[GGA-PBEsol] ScRhZn4 intermetallic (space group F-43m, #216), ε_[001] = -1.2%, uniaxial (remark: doubtful): static dielectric constant = 56
[PET-OMat-S (machine-learned potential)] Li3PO4 (space group I-42m): bulk modulus = 73 GPa